amorphous indium zinc oxide with an atomic In:Zn ratio of 5:1, O atom (of a hydroxyl; neighbours In at 2.14 Å (which has 5 O), Zn at 2.46 Å (5 O), In at 2.48 Å (6 O), In at 2.52 Å (6 O); H at 1.012 Å; 1.01 Å from the defect) at interstitial H (charge -1; as a hydroxyl; nearest metals In at 2.6 Å, In at 2.7 Å, In at 2.8 Å, In at 2.9 Å and In at 2.9 Å) by r2SCAN meta-GGA (remark: such values missed their lab check; a learned potential made the glass; it may ionize in a larger cell; metals trap two of the electrons, and in HSE06 such forms are almost never as stable as charge +1; includes a lasting rearrangement of the glass) => ¹⁷O quadrupolar coupling constant C_Q -4.07 MHz, electric-field-gradient (EFG) asymmetry η 0.37
amorphous form of InGaZnO4, O atom (neighbours Zn at 1.88 Å (which has 4 O), Zn at 1.88 Å (3 O), In at 2.05 Å (5 O); 2.49 Å from the defect) at an O vacancy holding one H (charge +1; as H on metal; the missing O was bonded to 1 In, 1 Ga and 1 Zn; nearest metals Ga at 1.7 Å, Zn at 2.1 Å, In at 2.3 Å, Zn at 2.8 Å and Zn at 3.0 Å) by LAK on r2SCAN geometries (remark: such values missed their lab check; a learned potential made the glass) => ¹⁷O quadrupolar coupling constant C_Q 3.55 MHz, electric-field-gradient (EFG) asymmetry η 0.32